Calculated properties

interstitial O at the Σ3 (112)[1-10] symmetric tilt grain boundary in L12 Al3Sc, 0.61 solute atoms per nm² by RPBE (remark: not checked against measurements) → segregation energy at the most favourable site relative to the corresponding bulk Al₃Sc site, negative if bound -1.03 eV